DFT results

H2 adsorbed on Mo(321) precovered with 13.5 H per nm², 1.11 nm² cell | optB88-vdW//rev-vdW-DF2 (remark: the same calculation in rev-vdW-DF2 missed its lab check on clean surfaces; it may split as it lands) | change in adsorption energy relative to the clean surface (positive = weaker binding) 0.28 eV